First-principles data

BaSr2Ge3O9 (space group P4/mmm) was studied in r²SCAN, where its lattice constant a equals 3.847 angstrom, its c-axis lattice parameter equals 11.54 angstrom, its theoretical density equals 6.560 g/cc, its average nearest-neighbor distance equals 2.072 angstrom, its minimum first-shell coordination distance d_min of Ba equals 2.720 angstrom and its maximum first-shell bond length around barium equals 2.784 angstrom.
Within PBEsol, ScNbNi2 (space group Pm) (uniaxial [100] strain of +2.4%) is found to have an average DOS within approximately ±0.2 eV of the Fermi level of 0.810 states/eV per atom, an average electron speed at the Fermi level of 1.966 10⁵ m/s, a strain energy of 1.998 meV atom⁻¹ and an applied uniaxial stress (σ > 0 for tension) of 1.518 GPa.
awaruite (Ni3Fe) was studied in revTPSS, where its magnetic moment per atom equals 1.22 μB per atom. In experiments on it, the saturation moment per atom is 1.2 μB (Cu3Au type, ordered, approximate).
Within PBEsol, Sc2O3 (space group P-3m1) (+3.6% uniaxial strain along [11-20]) is found to have an average lateral strain of -1.388 %.
Within PBE, TlAlPAs (space group P3m1) (remark: without LO-TO splitting) is found to have a highest Γ-point phonon frequency of 357 cm-1.
GaAl6Sb7 (space group I-4m2) was studied in PET-OMat-S (machine-learned potential), where its K0 equals 49 GPa.
Within rVV10, Pb2SiN2Cl2 (space group C2/m) (at 4 GPa) is found to have a maximum first-shell bond length around nitrogen of 1.665 angstrom and a volumetric strain of -12.54 %.
Within PBEsol, Y2ScAlO6 (space group P-6m2) ((0001) biaxial strain, ε = -0.5%) is found to have a computed Eg (direct) of 3.117 eV.
Zr3Si3N8 (space group R3) was studied in PBEsol (remark: without LO-TO splitting), where its highest Γ-point phonon frequency equals 888 cm-1.
Within PET-MAD-S 1.6 (machine-learned potential), Cd4SSeTe2 (space group Cm) is found to have an average volume per atom of 31.0 A^3/atom.
Within PET-OMat-S (machine-learned potential), NaLiP2Se4 (space group Cm) is found to have a lowest ω_opt(Γ) (< 0 if imaginary) of 17.42 cm-1.
Gd2Au2GaP (space group P-6m2) (external pressure of 8 GPa) was studied in PBEsol, where its computed band gap equals 0.00 eV.
BaCaZr2O6 (space group P4/mmm) was studied in LDA, where its formation enthalpy equals -3.71 eV atom⁻¹.
CdTa2O6 (space group C2/m) was studied in PBEsol, where its average volume per atom equals 13.3 A^3/atom.
ZrNb2CN2 (space group P3m1) was studied in r²SCAN+rVV10, where its average DOS within approximately ±0.2 eV of the Fermi level equals 0.427 states/eV per atom.
Within optB88-vdW, RuPtIr2Si8 (space group P2/m) (external pressure of 2.5 GPa) is found to have an average DOS within approximately ±0.4 eV of the Fermi level of 0.364 states/eV per atom.